Calculated properties

* Au (Fm-3m), Mo on Au's site next to a vacancy of Au, in the lowest form on its migration path: RPBE (remark: the same calculation in PBEsol missed its lab check) relaxation volume -8.5 Å³
* cubic diamond (carbon), Sn-C pair (Sn_C–Cᵢ), charge +1, Cs symmetry, local vibrational mode: the 2nd highest of 4 found about its light atoms: HSE06 at r²SCAN's lattice (remark: the defect has a further local mode, which wasn't calculated) harmonic wavenumber 1711 cm-1
* wurtzite gallium(III) nitride (#186), Ca-Fe pair (Ca_Ga–Fe_Ga), charge 0, spin 2, about Cs symmetry, nucleus: Ga with 4 N at 1.94 to 1.98 Å, 3.17 Å from the atom with the most spin: HSE06 (remark: the isotropic part lacks core polarization) isotropic ⁶⁹Ga hyperfine coupling a 9.48 MHz, axial ⁶⁹Ga hyperfine coupling b (A∥ = a + 2b) 1.18 MHz
* Ce-substituted Pca2₁ Hf₀.₅Zr₀.₅O₂, 12.5% of cation sites, (001) film at 0% biaxial strain, one quasi-random Hf14Zr14Ce4O64 cell, uniform polarization reversal through the tetragonal structure: LDA (remark: not checked against measurements) switching barrier 33.6 meV per formula unit, energy of the reversed state relative to the start, with the dopants left in place 3.7 meV per formula unit, spontaneous polarization (half the charge switched along c) 49.8 μC/cm²
* bilayer of PtSSe (Se-Pt-S from the bottom) on PtSSe (S-Pt-Se from the bottom) in AbC CaB stacking, sites lettered from the bottom, anions in capitals: LDA (remark: not checked against measurements) energy relative to AbC AbC stacking 108.83 meV per unit cell, interlayer spacing between the facing atomic planes 3.685 Å
* amorphous In-Ga-Zn-O (In:Ga:Zn = 5:1:6), H atom (neighbours Zn at 1.66 Å (which has 3 O), Zn at 1.71 Å (3 O); nearest O at 2.60 and 2.64 Å) at an O vacancy holding one H (charge -1; as H on metal; the missing O was bonded to 1 In, 1 Ga and 2 Zn; nearest metals Ga at 1.5 Å, Zn at 1.9 Å, In at 2.0 Å, Zn at 2.7 Å and Zn at 2.8 Å): HSE06 on r²SCAN geometries (remark: such values missed their lab check, which had only other elements; a learned potential made the glass; it may ionize in a larger cell; metals trap two of the electrons, and in HSE06 such forms are almost never as stable as charge +1) quadrupole coupling C_Q of ²H 0.068 MHz, field-gradient asymmetry η 0.38
* monoclinic HfO₂(001) hydroxylated to 7.6 bridged OH groups/nm², surface Hf atom (bonded to 6 O, and to Cl of the adsorbate; 1.1 Å below the adsorbate-free surface's top heavy atom) beside intact adsorbed MoO2Cl2, coverage 0.95 per nm²: HSE06 ΔSCF on r²SCAN+rVV10 geometries (remark: its lab check passed, but had no case like this; its calibration, in a metal, may not carry over; less sure for a transition metal in a compound) core-level Hf 4f7/2 binding energy (from the vacuum level of the adsorbate-free surface, calibrated to one measured line) 21.33 eV
* titanium substituting for scandium at the coincidence interface of Al₃Sc(111) with Si-terminated zinc-blende (3C) SiC(111), one solute atom per 1.16 nm², matched at 4:13 surface cells, rotated by 13.9°, SiC strained by 4.1% and 4.1%: PBEsol (remark: not checked against measurements; an idealized interface, with no sites tried inside the SiC) segregation energy from a substitutional site in bulk Al3Sc (negative if bound) (most stable site) -0.79 eV
* alpha-aluminium oxide (#167), P interstitial (Pᵢ), charge -1: PBEsol distance from P to O (the nearest O) 1.65 Å, stretching force constant between P and O (the nearest O) 25.7 eV/Å², distance from P to Al (the nearest Al) 2.10 Å, stretching force constant between P and Al (the nearest Al) 20.2 eV/Å², distance from P to Al (the 2nd nearest Al) 2.21 Å, stretching force constant between P and Al (the 2nd nearest Al) 10.3 eV/Å²
* 4H-carborundum (#186), B-Mg pair (B_C–Mg_Si), in its lowest form at each charge: DD-r²SCAN (remark: not checked against measurements) lowest principal value of the elastic dipole (positive if it expands the crystal) (charge -2, Fermi level at the valence band top) 15.5 eV, middle principal value of the elastic dipole (positive if it expands the crystal) (charge -2, Fermi level at the valence band top) 19.9 eV, highest principal value of the elastic dipole (positive if it expands the crystal) (charge -2, Fermi level at the valence band top) 19.9 eV
* Rh(acac)3(ads) on Rh(211) at a precoverage of 4.5 Si nm⁻², 1.78 nm² cell, acac: acetylacetonate: rev-vdW-DF2 net Bader charge on the adsorbate -1.41 e, work function change on adsorption -1.49 eV, highest harmonic wavenumber of the adsorbate 3114 cm-1
* amorphous In-Ga-Zn-O (In:Ga:Zn = 3:1:1), O atom (bonded to 1 In and 2 Ga; 2.98 Å from the defect) at an O vacancy (charge 0; the missing O was bonded to 4 In; nearest metals In at 1.8 Å, In at 1.9 Å, In at 2.3 Å, In at 2.8 Å and Zn at 3.8 Å): r2SCAN (remark: not checked against measurements; a learned potential made the glass; the structure isn't a minimum in HSE06; includes a lasting rearrangement of the glass; with the core hole its sign may differ) initial-state O 1s binding-energy shift (relative to its element's mean in the defect-free film) 0.31 eV, initial-state O 1s binding-energy shift (relative to the same atom without the defect) 0.07 eV
* ordered Hf₀.₅Zr₀.₅O₂ (#7), La-Sr pair (La_Zr–Sr_Hf), polar orthorhombic phase, Hf and Zr in alternate (001) planes, charge 0, spin 1/2, about C1 symmetry, nucleus: Sr with 8 O at 2.31 to 3.11 Å, part of the defect, 5.73 Å from the atom with the most spin: PBEsol on HSE06 geometries (remark: the defect's images may have set the spin's place) quadrupole coupling eQVzz/h of ⁸⁷Sr -46.7 MHz, net spin on the atom (in its Voronoi cell) 0.000 electrons
* amorphous indium-gallium oxide (2:1 In:Ga), O atom (neighbours In at 2.05 Å (which has 5 O), In at 2.13 Å (6 O), In at 2.17 Å (6 O)), defect-free, quenched sample 6, 1 eV broadening, energy scale calibrated to ZnO's measured peak: r²SCAN with half a core hole (remark: not checked against measurements; a learned potential made the glass) peak cross-section of the O K-edge absorption (1st of 2 peaks) 1.08 Mb, peak cross-section of the O K-edge absorption (2nd of 2 peaks) 1.14 Mb
* (2×2) adatom and rest-atom reconstruction of bare Si(111), surface Si atom (bonded to 3 Si, and to N of the adsorbate; 1.1 Å below the adsorbate-free surface's top heavy atom) beside intact adsorbed pyridine, coverage 0.65 per nm²: HSE06 ΔSCF on r²SCAN+rVV10 geometries (remark: the real surface's full reconstruction is left out) core-level Si 2p3/2 binding energy (from the vacuum level of the adsorbate-free surface, calibrated to one measured line) 104.86 eV, core-level Si 2p3/2 binding-energy shift (relative to the substrate's own line) 0.76 eV
* pristine AlAs(110), reaction Be (adatom) + Al (top layer) → Be (top layer) + Al (adatom) (incorporation of an adatom), 1.36 nm² cell: HSE06-D3(BJ)//r²SCAN+rVV10 (remark: not checked against measurements) incorporation energy (negative if favourable) -0.95 eV